Computed values

α-Al2O3, defect pair of Cu at an interstitial site and a La dopant on an Al site, charge 0, spin 1/2, about C1 symmetry, nucleus: Al with 5 O at 1.81 to 1.99 Å and 1 Cu at 2.17 Å, 2.17 Å from the atom with the most spin by PBEsol on HSE06 geometries (remark: this charge is never the stable one; the isotropic part lacks core polarization) => a_iso(²⁷Al) 431 MHz, ²⁷Al anisotropic hyperfine constant b (A∥ = a + 2b) 19.2 MHz
wurtzite AlN, defect pair of a Hf dopant on an Al site and a C dopant on a N site, charge -1, spin 1/2, about Cs symmetry, nucleus: Al with 1 C at 1.90 Å and 3 N at 1.90 to 1.91 Å, 3.22 Å from the atom with the most spin by DD-PBE0 on HSE06 geometries (remark: the isotropic part lacks core polarization) => a_iso(²⁷Al) 28.3 MHz, ²⁷Al anisotropic hyperfine constant b (A∥ = a + 2b) 0.87 MHz